Computed values

* rutile stannic oxide, Cr dopant on a Sn site, charge +2, spin 1, about C2v symmetry, nucleus: Sn with 6 O at 2.05 to 2.13 Å, 3.16 Å from the atom with the most spin, mean of 2 alike: HSE06 hybrid DFT (remark: the isotropic part lacks core polarization) smallest-magnitude ¹¹⁹Sn A-tensor principal component -193 MHz, intermediate-magnitude principal component of the tin-119 hyperfine interaction -194 MHz, principal ¹¹⁹Sn hyperfine coupling constant of largest magnitude -212 MHz